ordered KCl0.6Br0.4 in C2/m, monoclinic, neutral Br antisite on the Cl site (BrCl) (site 2 of 2), 30-atom supercell, referenced to the pure elements; DFT (PBE) (remark: doubtful); E_f: 0.31 eV
KLaTi2O6 in P4/mmm, tetragonal, neutral vacancy on the La sublattice (VLa), simulation box of 40 atoms; optB88-vdW (remark: doubtful: the moment doesn't fit the electron count, so bands are partly filled on this k-mesh); computed largest eigenvalue gap in the neighborhood of the Fermi level: 2.174 eV; computed highest occupied to lowest unoccupied eigenvalue gap: 0.000 eV
orthorhombic BaCl2 in Pnma, (001) surface, 18.7 Å film; rev-vdW-DF2 (remark: doubtful: it includes the strain energy of another functional's geometry); γ_surf: 0.39 J m-2
ZrMoS3Te in P3m1, trigonal, neutral Te antisite on the Mo site (TeMo), simulation box of 24 atoms; PBE+D3(BJ) (remark: doubtful: the average over energy may be far from the value at the Fermi level itself, and can even change the other way); D(E) averaged from about 0.4 eV below to about 0.4 eV above EF: 0.568 states/eV per atom
TiNiGe in Pnma, orthorhombic, (1 0 0) surface, film thickness 9.3 Å; DFT (PBEsol); average nearest-neighbor distance: 2.356 Å; film thickness (nucleus to nucleus): 8.365 Å; shortest nearest-neighbor distance: 2.259 Å
ordered W0.75Mo0.25Si2 in Immm, orthorhombic, (0 1 0) surface, film thickness 7.9 Å; DFT (PBE); average nearest-neighbor distance: 2.550 Å; film thickness (nucleus to nucleus): 6.367 Å; shortest nearest-neighbor distance: 2.531 Å
Co2P in Pnma, orthorhombic; DFT (PBEsol) (remark: doubtful); D(E) averaged from about 0.4 eV below to about 0.4 eV above EF: 0.921 states/eV per atom
BiSc2N3 in Immm, orthorhombic, (0 1 0) surface, film thickness 7.2 Å; DFT (PBE); electron affinity χ: 3.02 eV